Computed values

According to r2SCAN, tetragonal MgCuZn in I4mm has a density of 5.718 g/cm³, a mean distance to the nearest neighbour of 2.577 Å, a lattice constant a of 3.070 Å, a lattice constant c of 9.442 Å and a mean distance from the Cu site to its 14 nearest neighbours of 2.839 Å.
At the r2SCAN level, TiPd5Zn in P4/mmm shows a density of 9.905 g/cm³, a mean distance to the nearest neighbour of 2.586 Å, a lattice constant a of 3.964 Å, a lattice constant c of 6.886 Å and a mean distance from the Ti site to its 12 nearest neighbours of 2.750 Å.
At the r2SCAN level, rhombohedral Na6B2AsP3 in R3 shows a density of 1.974 g/cm³, a mean distance to the nearest neighbour of 2.348 Å, a lattice constant a of 8.002 Å, a lattice constant c of 14.90 Å and a mean distance from the Na site to its 9 nearest neighbours of 3.195 Å.
At the r2SCAN level, tetragonal Zr2N2O in I4/mmm shows a density of 4.219 g/cm³, a mean distance to the nearest neighbour of 2.043 Å, a lattice constant a of 4.014 Å and a mean distance from the Zr site to its 5 nearest neighbours of 2.122 Å.
At the r2SCAN level, A15 elemental iron in Pm-3n ((001) biaxial strain, ε = -1.2%) shows a density of 7.879 g/cm³, a mean distance to the nearest neighbour of 2.338 Å, a shortest distance from Fe to its first shell of neighbours of 2.260 Å, a longest distance from Fe to its first shell of neighbours of 2.803 Å and a strain normal to the (001) plane of 0.547 %. When unstrained Fe (cubic) is measured, the density is 7.86 g/cm³ (293 K).
According to r2SCAN, Hf4SbC2As in P-6m2 has a density of 11.71 g/cm³, a mean distance to the nearest neighbour of 2.449 Å, a lattice constant a of 3.418 Å, a lattice constant c of 13.10 Å and a mean distance from the Sb site to its 12 nearest neighbours of 3.205 Å.
According to r2SCAN, monoclinic Al6SbAs5 in Cm has a density of 3.679 g/cm³, a mean distance to the nearest neighbour of 2.486 Å, a lattice constant a of 7.075 Å, a lattice constant b of 12.26 Å, a lattice constant c of 7.245 Å and a β of the conventional cell of 108.9 °.
According to r2SCAN, tetragonal AgGaSn2 in P4/mmm has a density of 7.720 g/cm³, a mean distance to the nearest neighbour of 3.094 Å, a lattice constant a of 3.275 Å, a lattice constant c of 8.325 Å and a mean distance from the Ga site to its 12 nearest neighbours of 3.193 Å.
According to PBEsol, tetragonal PTe in I4/mmm has a density of 5.369 g/cm³, a mean distance to the nearest neighbour of 2.550 Å, a lattice constant a of 5.659 Å, a lattice constant c of 6.125 Å and a mean distance from the P site to its first shell of neighbours of 2.240 Å.
According to r2SCAN, orthorhombic AuPt in Pmmn has a density of 19.83 g/cm³, a mean distance to the nearest neighbour of 2.811 Å, a lattice constant a of 2.839 Å, a lattice constant b of 3.939 Å and a mean distance from the Pt site to its 11 nearest neighbours of 2.825 Å.
According to r2SCAN, orthorhombic Ca2MgBiAs in Cmc21 has a density of 4.631 g/cm³, a mean distance to the nearest neighbour of 2.898 Å, a lattice constant a of 4.522 Å, a lattice constant b of 17.40 Å, a lattice constant c of 7.079 Å and a mean distance from the Bi site to its 6 nearest neighbours of 3.121 Å.
According to r2SCAN, Mg2NiAu3 in R-3m has a density of 11.08 g/cm³, a mean distance to the nearest neighbour of 2.710 Å, a lattice constant a of 5.428 Å, a lattice constant c of 12.31 Å and a mean distance from the Au site to its 6 nearest neighbours of 2.670 Å.